DFT results

r2SCAN predicts that Fe2Th (P63/mmc, No. 194) has a ρ_calc of 10.76 g cm⁻³, a formation energy with respect to competing phases of 82 meV/atom, a cohesive energy of 5.01 eV/atom and a N(EF) of 1.02 per eV per atom.

r2SCAN gives troilite FeS a ρ_calc of 4.84 g cm⁻³, a formation energy with respect to competing phases of 42 meV/atom and a cohesive energy of 4.31 eV/atom. Experiment gives FeS (P-62c) a density of 4.84 g/cm³ (troilite). Experiment gives FeS (phase not stated) a cohesive energy of 792 kJ/mol (heats of formation).

HSE06 predicts that LaPtNbO6 (P-1) has an E_f of -2.30 eV/atom.

r²SCAN+rVV10 predicts that TiZnSb2O6 (P-1, No. 2) has a ρ_calc of 5.57 g cm⁻³, a formation energy with respect to competing phases of 13 meV/atom and a cohesive energy of 5.00 eV/atom.

r²SCAN+DMFT at 600 K with a fixed double counting, paramagnetic gives Ti7TaFe8 (Pm-3m) (double counting: fixed, bands: r2scan, kelvin: 600) a charge gap of the paramagnetic DMFT solution of 0.0 eV, a ratio of the DMFT effective mass to the band mass of 1.28, a linear specific-heat coefficient γ (DMFT, per f.u.) of 24.1 mJ/(mol K²), a largest PM-state long-lived site magnetic moment along one axis calculated with DMFT of 0.14 μ_B and a largest instantaneous local magnetic moment along one axis from DMFT of 1.59 μ_B.

r²SCAN+rVV10 gives SnMg2PBr3 (P-3m1, No. 164) a volume of 24.9 Å3/atom.

r²SCAN+rVV10 gives AlNaGe2Se2 (R3m, No. 160) a volume of 24.4 Å3/atom.

r2SCAN predicts that Mo2BaO6 (R3m, No. 160) has a ρ_calc of 5.10 g cm⁻³, a formation energy with respect to competing phases of 161 meV/atom, a cohesive energy of 5.75 eV/atom and a N(EF) of 0.19 per eV per atom.

r²SCAN+U gives Co2Ca3O5 (Pmn21, No. 31) a ρ_calc of 4.06 g cm⁻³ and a formation energy with respect to competing phases of 23 meV/atom.

r2SCAN predicts that ZnAgBaO3 (Cmc21, No. 36) has a net spin moment of 0.00 μB per atom.

r²SCAN+rVV10 predicts that Bi4O5S (C2/m) has an E_f of -1.19 eV/atom.

r2SCAN predicts that the (103) surface of Ag2HgZnCl4 (I-42m) (remark: perhaps lowered by a distortion) has an E_surf of 0.05 J/m².

r2SCAN gives GaFe2ThC (Cmcm, No. 63) an E_f of -0.29 eV/atom.

r²SCAN+rVV10 gives CrBi2S4 (P-1, No. 2) a maximum magnetic moment on an individual atom of 2.66 μ_B, a magnetic polarization J of 0.00 T, an absolute spin polarisation at the Fermi level of 0.00 % and a magnetic energy difference ΔE = E_other − EFM (lowest-energy other order) of -21 meV per magnetic atom.

PBEsol predicts that Nb4VN6 (P-6c2) has a volume of 10.5 Å3/atom.

r2SCAN predicts that the Nb33B6N14(10-13) surface (P321, No. 150) has an E_surf of 2.78 J/m².

r2SCAN predicts that Sc4TiN5 (I4/mmm) has a K0 of 226 GPa.

r²SCAN+rVV10 predicts that the (001) surface of NaSrP (P4/nmm) has an E_surf of 0.70 J/m².

PBEsol+DMFT at 600 K with no U on the anions and a fixed double counting gives Pd2NiSe (Cmcm, No. 63) (double counting: fixed, bands: pbesol, kelvin: 600) a minimum of the magnetic-ion character at the VBM and at the CBM (DMFT, 0 if gapless or if the gap is set by a wide band) of 0.00 %.

r2SCAN predicts that HfY2Si (I4/mmm, No. 139) has a net spin moment of 0.00 μB per atom.

r2SCAN predicts that wurtzite-stannite ZnAg2SiS4 has a ρ_calc of 4.37 g cm⁻³, a formation energy with respect to competing phases of 14 meV/atom and a cohesive energy of 3.55 eV/atom. In experiments on ZnAg2SiS4 (monoclinic, Pc), the density is 4.366 g/cm³ (calculated from X-ray cell).

r2SCAN gives HfFeMnN3 (P3m1, No. 156) a net spin moment of 0.00 μB per atom.

r2SCAN gives Be8SiB4 (R3m, No. 160) an E_f of 0.04 eV/atom.

the RPA on two polymorphs predicts that orthorhombic GeS2 has a RPA correction to ΔE relative to the starting polymorph of 0.0 meV/atom and a RPA energy relative to the starting structure of 0.0 meV/atom.

r²SCAN+U gives V4BeO9 (P4/n, No. 85) a volume of 11.2 Å3/atom.

r2SCAN predicts that Co2In2Si3 (R-3m) has a volume of 16.2 Å3/atom.

r2SCAN gives Ti2HgTe4 (Fd-3m, No. 227) an E_f of -0.63 eV/atom.

r2SCAN predicts that Sn5Fe3La2 (I-42m, No. 121) has an E_f of -0.19 eV/atom.

r2SCAN predicts that Ni3Ac2O9 (I23, No. 197) has a ρ_calc of 7.35 g cm⁻³, a formation energy with respect to competing phases of 25 meV/atom and a cohesive energy of 5.25 eV/atom.

r²SCAN+rVV10 gives Tl2YCuSe3 (P63/mmc) a G of 24 GPa and an elastic modulus of 62 GPa.

r2SCAN predicts that Co6PtAl (R-3m) has a volume of 12.1 Å3/atom.

r²SCAN+U+rVV10 predicts that Fe2Nb4O13 (P-1) has a ρ_calc of 5.37 g cm⁻³.